Computed values

| formula | symmetry | system | method | remark | result |
|---|---|---|---|---|---|
| polar orthorhombic hafnium oxide | - | V_Hf-mediated Zr_Hf diffusion, q=-4 | RPA+ on HSE06's orbitals | The r2SCAN search in 96 sites also met a path whose top is at only about 2.3 eV; this method missed its lab check | activation energy for migration in the (0 1 0) plane 2.92 eV |
| ZnGa2GeN4 | I-42m | Ga on Zn's site, in equilibrium with the phases into which the crystal would decompose | r2SCAN with HSE06 band edges | - | energy of formation for net charge +1 with the electron chemical potential at the VBM -1.76 eV; energy of formation for net charge 0 with the electron chemical potential at the VBM 1.21 eV |
| diyttrium carbide electride | R-3m | iron dissolved at low concentration | r2SCAN+rVV10 | it replaces Y; with a chemical potential of -0.33 eV for the replaced atom | heat of solution ΔH_sol from the pure element 1.82 eV |
| GaPSeS3 | P1 | Se vacancy (V_Se) | r2SCAN with HSE06 band edges | - | 0–0 transition energy for hole capture starting from charge state -1 2.04 eV; Franck-Condon shift dFC for capture of a hole by a center of charge -1 0.73 eV; average vibrational quantum for hole capture by a center of charge -1 27 meV; lower bound on the electron–phonon coupling strength (Huang–Rhys S) for hole capture at defect charge -1 27.6; classical NMP hole-capture barrier (initial charge state -1) 0.58 eV; emission peak energy for radiative hole capture in charge state -1 1.31 eV |